formula  space group  method  remark  enthalpy of mixing ΔH_mix from the P4mm end members TaVSi2Sb2 and TaVSi2P2 [meV atom⁻¹]
ordered TaVSi2Sb1.5P0.5  I4mm, tetragonal  LAK  doubtful: it includes the strain energy of another functional's geometry  76.05